DFT results

Q: What does HSE06-D3(BJ)//r2SCAN+rVV10 give for the reaction [C2H3O2]* + Ru(acac)3 → acac* + [C2H3O2]Ru(acac)2 (Ru(acac)3 = tris(acetylacetonato)ruthenium) at a full inhibitor layer of acetic acid (bound by AcOH + OH* → C2H3O2* + H2O; 3.4 per nm²), less one molecule per cell, on a-SiO2 (4.1 OH/nm²) (slab cell with a surface area of 1.45 nm²) (remark: not checked against measurements; one patch of a glass that a learned potential made; the slab has a lower form)?
A: The saddle-point energy relative to the isolated reactants is 1.19 eV, the ΔE_rxn (separated reactants → adsorbed products) is 0.55 eV and the ΔE, separated reactants → separated products is 1.04 eV.